DFT results

Within harmonic transition-state theory on r²SCAN+rVV10//rev-vdW-DF2, the reaction Rh(CH2CHCH2)(CO)2* + H* → Rh(CO)2* + CH3CHCH2* on Si-terminated MnP-type RhSi(011) (axes b < a < c) precovered with 12.6 H per nm² (cell cross-section 1.58 nm^2) (remark: the same calculation in rev-vdW-DF2 missed its lab check on clean surfaces' barriers; the layer rearranges into a higher form than its reference, and a lower one may exist; the barrier may be too low, as DFT didn't follow the whole path; DFT didn't follow the whole path; may be too fast, as any rise to the separated fragments isn't counted) is found to have a log10 of the site-normalized forward rate constant in s⁻¹ at unit coverages, 200 °C of 1.6, a log10 of the site-normalized forward rate constant in s⁻¹ at unit coverages, 300 °C of 3.7 and a log10 of the site-normalized forward rate constant in s⁻¹ at unit coverages, 400 °C of 5.2.
the reaction cyclo[C(CH)CHCHCHCH]* → cyclo[CCHCHCHCH]* + CH* on Si-terminated HfSi(210) (axes b < c < a) was studied in harmonic transition-state theory on optB88-vdW//rev-vdW-DF2 (remark: the same calculation in rev-vdW-DF2 missed its lab check on barriers), where its log10(k1/s⁻¹), forward step, T = 200 °C equals -3.4, its log10(k1/s⁻¹), forward step, T = 300 °C equals -0.4, its log10(k1/s⁻¹), forward step, T = 400 °C equals 1.6 and its log₁₀(k_−1/s⁻¹), reverse step, per site with θ = 1 for each reacting adsorbate, T = 300 °C equals -3.6.
the reaction Ni(iPr-amd)2* → Ni(CH3CH(CH3)NC(CH2)NCH(CH3)CH3)(iPr-amd)* + H* on Ni/Si-terminated NiSi(111) precovered with 0.6 iPr-amd per nm² (1.54 nm² cell, iPr-amd: N,N'-diisopropylacetamidinate) was studied in harmonic transition-state theory on r²SCAN+rVV10//rev-vdW-DF2 (remark: the same calculation in rev-vdW-DF2 missed its lab check on clean surfaces' barriers; the surface itself rearranges; may be too fast, as any rise to the separated fragments isn't counted), where its log10(k1/s⁻¹), forward step, T = 200 °C equals 1.4, its log10(k1/s⁻¹), forward step, T = 300 °C equals 3.5 and its log10(k1/s⁻¹), forward step, T = 400 °C equals 5.0.
CCHCHCCHC* → CHCHCCHC* + C* over the Mo/Si-terminated tetragonal MoSi2(110) surface was studied in harmonic transition-state theory on optB88-vdW//rev-vdW-DF2 (remark: the same calculation in rev-vdW-DF2 missed its lab check on barriers; the barrier may be too low, as DFT didn't follow the whole path), where its log10(k1/s⁻¹), forward step, T = 200 °C equals -2.7, its log10(k1/s⁻¹), forward step, T = 300 °C equals 0.0, its log10(k1/s⁻¹), forward step, T = 400 °C equals 2.0 and its log₁₀(k_−1/s⁻¹), reverse step, per site with θ = 1 for each reacting adsorbate, T = 300 °C equals 3.7.